wurtzite LiCl, -2.4% biaxial (0001) strain at constant perpendicular cell length | DFT-PBEsol | nearest-neighbor distance averaged over all atoms: 2.315 angstrom | min. Li–1NN distance: 2.315 angstrom | maximum first-shell bond length around lithium: 2.326 angstrom
Sn2CO2, sheet, +6% biaxial strain in its plane | WC (remark: without LO-TO splitting) | ω_max(Γ): 630 cm-1
PbCdSnTe3 (#8), +1.5% [100] uniaxial strain | DFT-PBEsol | maximum first-shell bond length around tin: 3.203 angstrom | mean transverse strain ε_trans: -0.302 %
Hf3P2S3 (#189), under uniaxial strain of +3.6% in the [11-20] direction, other dimensions fixed | DFT-PBEsol (remark: doubtful) | strain energy per atom: 17.49 meV atom⁻¹